DFT results

At the PBE+SOC level, tetragonal TiRu₃ (space group I4/mmm) shows a volume of 14 Å³/atom.